wurtzite ZnO (P63mc), vacancy of O next to a vacancy of Zn, charge +1, spin 1/2, about C1 symmetry, nucleus: Zn with 4 O at 1.93 to 2.00 Å, 2.0 Å from the atom with the most spin, the higher in isotropic coupling's size of 2 such
functional: HSE06 hybrid DFT
⁶⁷Zn quadrupolar coupling constant C_Q: 15.3 MHz
EFG asymmetry parameter η: 0.16
Voronoi atomic spin population ρ: 0.009 electrons
N_s↑ − N_s↓ in the atom's PAW sphere: -0.005 electrons
spin-up minus spin-down p occupation in the atom's PAW sphere: -0.006 electrons
integrated d spin density inside the atomic PAW sphere: 0.019 electrons